- Sr2GaSbO6 [I4/m], (100) surface plane: G0W0 from r2SCAN, with the vacuum from r2SCAN ionisation energy by G0W0 8.38 eV, electron affinity by G0W0 4.54 eV